Computed values

| Compound | Case | Functional | Remark | Shortest N-Si distance from the solute [Å] | Shortest N-Ni distance from the solute [Å] | net atomic charge of the N solute (Bader) [e] | Voronoi polyhedral volume of the N solute atom [Å^3] |
|---|---|---|---|---|---|---|---|
| interstitial N atom at the commensurate interface between the Si-terminated (111) surfaces of NiSi<sub>2</sub> and 3C-SiC | optimal segregation site, A = 1.13 nm² per solute, coincidence lattice of 9:13 surface meshes, azimuthal rotation 13.9°, SiC strained by 2.9% and 2.9% | r2SCAN meta-GGA | an idealized interface, with no sites tried inside the SiC | 1.69 | 1.90 | -2.06 | 11.8 |